First-principles data

Formula & Space group & Method & Result \\
\hline
KCuZrTe2S & Cmcm & r2SCAN+rVV10 & EFG V$_{zz}$ (K) 1.04 ×10²¹ V/m²; quadrupole asymmetry parameter for potassium 0.40; K NQCC (absolute value) 1.52 MHz; frequency of the uppermost K NQR line 0.779 MHz; EFG V$_{zz}$ (Cu) 2.84 ×10²¹ V/m²; quadrupole asymmetry parameter for copper 0.91 \\
BaRh4B & P6/mmm & r²SCAN & EFG V$_{zz}$ (B) -0.40 ×10²¹ V/m²; quadrupole asymmetry parameter for boron 0.00; B NQCC (absolute value) 0.394 MHz; frequency of the uppermost B NQR line 0.197 MHz \\
Y$_2$TaNbGe$_2$ & P$\bar{4}$m2, tetragonal & r²SCAN & EFG V$_{zz}$ (Y) -3.60 ×10²¹ V/m²; quadrupole asymmetry parameter for yttrium 0.04; EFG V$_{zz}$ (Ta) 5.84 ×10²¹ V/m²; quadrupole asymmetry parameter for tantalum 0.00; Ta NQCC (absolute value) 447 MHz; frequency of the uppermost Ta NQR line 95.9 MHz \\
BaSrCoO$_4$ & P2$_1$/m, monoclinic & r2SCAN+U & EFG V$_{zz}$ (Ba) -8.30 ×10²¹ V/m²; quadrupole asymmetry parameter for barium 0.27; Ba NQCC (absolute value) 47.4 MHz; frequency of the uppermost Ba NQR line 24.0 MHz; EFG V$_{zz}$ (Sr) -6.76 ×10²¹ V/m²; quadrupole asymmetry parameter for strontium 0.63 \\
PuPdGa & P6$_3$/mmc, hexagonal & r²SCAN & EFG V$_{zz}$ (Pd) 11.6 ×10²¹ V/m²; quadrupole asymmetry parameter for palladium 0.11; Pd NQCC (absolute value) 186 MHz; frequency of the uppermost Pd NQR line 55.6 MHz; EFG V$_{zz}$ (Ga) 12.5 ×10²¹ V/m²; quadrupole asymmetry parameter for gallium 0.06 \\
Pt$_5$ZnBi & P4/mmm, tetragonal & r²SCAN & EFG V$_{zz}$ (Zn) -0.58 ×10²¹ V/m²; quadrupole asymmetry parameter for zinc 0.00; Zn NQCC (absolute value) 1.72 MHz; frequency of the uppermost Zn NQR line 0.516 MHz; EFG V$_{zz}$ (Bi) -14.9 ×10²¹ V/m²; quadrupole asymmetry parameter for bismuth 0.00 \\
MnRh$_4$Al$_5$ & P4/mmm, tetragonal & r²SCAN & EFG V$_{zz}$ (Mn) 2.30 ×10²¹ V/m²; quadrupole asymmetry parameter for manganese 0.00; Mn NQCC (absolute value) 18.4 MHz; frequency of the uppermost Mn NQR line 5.51 MHz \\
Na$_2$(NH$_3$)$_3$BC$_3$N$_3$ & Cmc2$_1$, orthorhombic & r2SCAN+rVV10 & EFG V$_{zz}$ (B) -0.93 ×10²¹ V/m²; quadrupole asymmetry parameter for boron 0.08; B NQCC (absolute value) 0.913 MHz; frequency of the uppermost B NQR line 0.457 MHz \\
Mn$_4$FeCo$_{10}$Ga$_5$ & R$\bar{3}$m, rhombohedral & r²SCAN & EFG V$_{zz}$ (Fe) -0.03 ×10²¹ V/m² \\
C10H13NO5Rh & P-1 & r2SCAN+rVV10 & EFG V$_{zz}$ (N) -6.93 ×10²¹ V/m²; quadrupole asymmetry parameter for nitrogen 0.21; N NQCC (absolute value) 3.43 MHz; frequency of the uppermost N NQR line 2.75 MHz; EFG V$_{zz}$ (Rh) -15.3 ×10²¹ V/m²; quadrupole asymmetry parameter for rhodium 0.24 \\
ScHf$_3$N$_4$ & Pm$\bar{3}$m, cubic & r²SCAN & EFG V$_{zz}$ (Sc) 0.00 ×10²¹ V/m²; EFG V$_{zz}$ (Hf) 1.27 ×10²¹ V/m²; quadrupole asymmetry parameter for hafnium 0.00; Hf NQCC (absolute value) 103 MHz; frequency of the uppermost Hf NQR line 22.1 MHz \\
YPt4In4 & P63/mmc & r²SCAN & EFG V$_{zz}$ (Y) -2.64 ×10²¹ V/m²; quadrupole asymmetry parameter for yttrium 0.00 \\